| Crystal | Symmetry | Theory | Volume [Å³/atom] |
|---|---|---|---|
| FeSi17N24 | Pm | DFT-r2SCAN | 10.5 |
| orthorhombic Y₁₁Ir₄Tl₉ intermetallic | Cmmm, orthorhombic | DFT-r2SCAN | 24.8 |